First-principles data

orthorhombic strontium chromium oxide SrCrO2 [Cmcm], start: r²SCAN; DFT (r²SCAN); r2SCAN mean-field band gap underlying one-shot GW: 1.53 eV